Computed values

Sn₂IrO₆ (Pmn2₁); r²SCAN+rVV10; average volume per atom 11 Å3/atom
CaFe₈In₄V₂O₂₄ (P3̄m1); r²SCANh; average volume per atom 12 Å3/atom
ZrCoNi₂P (Pmmn); r²SCAN+rVV10; average volume per atom 13 Å3/atom
BiTi₂O₅ (P1̄); r²SCAN+U+rVV10; average volume per atom 13 Å3/atom
TaMnRu₂ (Fm3̄m); DFT (r2SCAN); average volume per atom 15 Å3/atom
InZr2TiN5 (Cmc21); DFT (r2SCAN); average volume per atom 12 Å3/atom
BiAlO₃ (P2₁/c), no spin; DFT (r2SCAN); average volume per atom 16 Å3/atom
Ca2Ag2SiO5 (P-1), no spin; DFT (r2SCAN); average volume per atom 14 Å3/atom
Ti₃Mn₃C (Fd3̄m); DFT-PBEsol; average volume per atom 12 Å3/atom
BaPbGe (P2/m); r²SCAN+rVV10; average volume per atom 33 Å3/atom
Cr(OH)Cl2 (C2/c); r²SCAN+U; average volume per atom 17 Å3/atom
Mn₂IrPd₃Zn₃ (P1̄); DFT (r2SCAN); average volume per atom 14 Å3/atom
SrTiO (Ibam); DFT (r2SCAN); average volume per atom 17 Å3/atom
Sc₂SbTe₅ (P3m1); r²SCAN+rVV10; average volume per atom 31 Å3/atom
TiTa₂V₂C₄As (P6₃/mmc); DFT-PBEsol; average volume per atom 11 Å3/atom
LaHfO₂(AsO₄) (P2/c); r²SCAN+rVV10; average volume per atom 13 Å3/atom
ScAl₄Bi₄ (P2/m); r²SCAN+rVV10; average volume per atom 26 Å3/atom
NiAl₃SiN₅ (Pbam); DFT (r2SCAN); average volume per atom 10 Å3/atom
TlFeO(CO3) (Pnma); r²SCAN+U; average volume per atom 13 Å3/atom
Cu₄HgSi₂Te₇ (C2); r²SCAN+rVV10; average volume per atom 27 Å3/atom
TaSi (C2/m), no spin; DFT (r2SCAN); average volume per atom 16 Å3/atom
SnMoN (P321); r²SCAN+rVV10; average volume per atom 19 Å3/atom
Mn₂NiAl₃ (P3̄m1); DFT (r2SCAN); average volume per atom 13 Å3/atom
TiRu₃B₂ (Pmm2); DFT (r2SCAN); average volume per atom 11 Å3/atom